Calculated properties

formula	case	method	remark	stable defect charge at E_F − E_V = 0, with E_V that of Si [e]	stable charge q with the Fermi energy at the bottom of the Si conduction band [e]
P_Si–H complex near the Si(001)/SiO2 interface	depth in Si = 7.8 Å, relative to interface 1	HISS	one site in one model; shallow levels aren't counted; the passivant doesn't stay bonded at the defect	2	0.00